## NbSnS₂Se₂ (P-6m2)
LDA+SOC results
DOS within ~0.2 eV of EF: 0.592 states/eV per atom

## ScCo₂ZnGe₂ (P-3m1)
r²SCAN results
bulk resistivity × MFP, c direction: 19.15 10⁻¹⁶ Ω m²

## La6Zn4AlGa (I4/mmm)
HSE06 results
DOS within ~0.4 eV of EF: 0.762 states/eV per atom
highest Gamma-point phonon wavenumber of the calculated cell: 211.6 cm⁻¹
enthalpy of mixing ΔH_mix from the P4/mmm end members La₃Zn₂Ga and La₃Zn₂Al: 1.963 meV atom⁻¹

## LaAg₂Si₂ (Fmmm)
r²SCAN results
DOS within ~0.4 eV of EF: 0.243 states/eV per atom

## Cd2Hg3STe4 (Cm)
PBEsol results
remark: without LO-TO splitting
top zone-centre optical mode: 256 cm⁻¹

## ordered Bi₂Se₀.₅Te₂.₅ (R-3m), +1.6% axial strain in the [1-100] direction
HSE06 results
calculated direct band gap: 0.628 eV

## LaPtCu2 (R3m)
BLYP results
formation enthalpy: -0.65 eV atom⁻¹

## SiH₃I (Pmn2₁), P = 1.5 GPa
CHGNet 0.3.0+D3(BJ) (machine-learned potential) results
lowest ω_opt(Γ) (< 0 if imaginary): 43.86 cm⁻¹